formula; case; functional; remark; log10 of the reverse rate constant in s⁻¹ (250 °C)
Ru(0001)-(2×2)-O (0.25 ML, hcp sites); "reaction Ru(tmm)(CO)3 → C7H5O3Ru* + H* (by C-H scission, on the surface's metal atoms; Ru(tmm)(CO)3 = tricarbonyl(trimethylenemethane)ruthenium) at a full inhibitor layer of (dimethylamino)trimethylsilane (bound by SiMe3(NMe2) → SiC3H9* + C2H6N*; 1.1 per nm²), 1.76 nm² surface unit cell, gas-phase pressure of 10 Pa"; transition-state theory on r2SCAN+rVV10; "not checked against measurements; no path to this product was searched; the inhibitors move aside, over an unknown barrier; with estimated vibrations"; 6.1